Simulation summary

DFT (PBEsol) predicts that a (0 1 0) slab of ordered Ta0.5Nb0.5P (Pc) (14.1 Å thick film) has a γ_surf of 2.55 J/m^2. DFT (PBE) gives neutral Al on the Ta site in ordered Ta0.5Nb0.5Al3 (P4/mmm) (32-site supercell) an average outward displacement of the defect's nearest neighbors of 0.018 Å and a max. displacement of host atoms of 0.041 Å. r2SCAN meta-GGA gives Sn replacing Ga in GaIn3SbP3 (R3m) (substituted fraction x = 1/4) a length of lattice vector a of 8.500 Å, a cell length c of 10.35 Å, a ⟨d_NN⟩ (dopant site, 4-fold coordination) of 2.664 Å and a per-atom volume change ΔV/V_0 of 2.042 %. DFT (PBEsol) predicts that a (0 1 0) slab of ordered Ta0.5Nb0.5Sb (Imm2) (5.6 Å thick film) has an E_vac − E_F of 4.24 eV. DFT (PBE) predicts that a (11-20) slab of MoTiC (P3m1) (7.5 Å thick film) has a density of states N(E) averaged over approximately E_F ± 0.2 eV of 0.797 states/eV per atom. DFT (PBE) gives a (0 0 1) slab of rock-salt InP (Fm-3m) (8.3 Å thick film) a mean distance to the closest neighbouring atom of 2.729 Å, an extent of the slab's atomic coordinates along the surface normal of 5.586 Å and a shortest interatomic distance d_min of 2.689 Å. DFT (PBE) gives N replacing O (site 3 of 4) in Sn3HfO8 (P2/m) (N doping level: 6.25%) a total spin magnetic moment of the cell of 1 μ_B and a highest spin moment of any atom of 0.713 μ_B. DFT (PBEsol) gives W2MoSi6 (C222) a lowest ω_opt(Γ) (< 0 if imaginary) of 155.6 cm^-1. DFT (PBE) predicts that a neutral single vacancy in hexagonal close-packed Ti (36-site supercell) has a density of states N(E) averaged over approximately E_F ± 0.4 eV of 1.301 states/eV per atom. PBE+D3(BJ) predicts that neutral Te on the W site in MoWS2Te2 (Pmn2_1) (vs. pure elements, 24 atoms/cell) has an E_f of 3.51 eV. PBE+D3(BJ) predicts that a neutral missing S atom (site 5 of 7) in ordered MoS1.75Se0.25 (Pm) (24-site supercell) has an average outward displacement of the defect's nearest neighbors of -0.026 Å and a max. displacement of host atoms of 0.038 Å. RPBE gives neutral In on the Al site in AlInO3 (P6_3/mmc) (vs. pure elements, 30 atoms/cell) an E_f of 3.67 eV.